First-principles data

ωB97X-D3(BJ) predicts that the transition state of the gas-phase ligand exchange WH2Cp2 + SiH3N(CH3)2 → WH(N(CH3)2)Cp2 + SiH4 (singlet path) has a breaking W–H bond length of 2.26 Å, a breaking-bond W-H MBO of 0.38, a breaking Si–N bond length of 1.85 Å, a breaking-bond Si-N MBO of 0.71, an incipient W–N bond distance of 2.68 Å and a Mayer bond order between the bond-forming W and N atoms of 0.21.
ωB97X-D3(BJ) predicts that the gas-phase ligand exchange WH3(O)F + BH3 → WH4(O) + BH2F has a W-H distance (new bond, first product) of 1.78 Å, a Mayer bond order of the first product's new tungsten–hydrogen bond of 0.95, a q_Hirshfeld(W) in product 1 of 0.59 e, a length of the new boron–fluorine bond in the second reaction product of 1.32 Å, a MBO of the newly formed B–F bond in product 2 of 1.21 and a net charge on B in the second product from Hirshfeld population analysis of 0.26 e.